First-principles data

formula & symmetry & case & theory & remark & c-axis lattice thermal conductivity at 300 K [W m-1 K-1] \\
\hline
Cu2AlGaO4 & P-3m1 & m/n superlattice, m = 1, n = 1 & DFT-r2SCAN & doubtful: two programs disagree under PBEsol & 50.47 \\
HgZn7Te8 & P3m1 & - & DFT-r2SCAN & doubtful & 1.764 \\